Computed values

Calculations on Zr substituting for Ti in TiTaNi4 [F-43m] (1 in 4) with PET-OMat-S (machine-learned potential) yield a substitution energy E<sub>sub</sub> of -0.09 eV. With DFT (PBE), we obtain for an ultrathin sheet of CdI2-type platinum diselenide (thickness of 2 layers) a CBM depth below vacuum of 4.45 eV.